Simulation summary

| Crystal | Symmetry | Method | Average on-site plus induced spin moment μ_s per Mn [Bohr magnetons] |
|---|---|---|---|
| MnGe2F6 | P2_1/c | r2SCAN+U | 5 |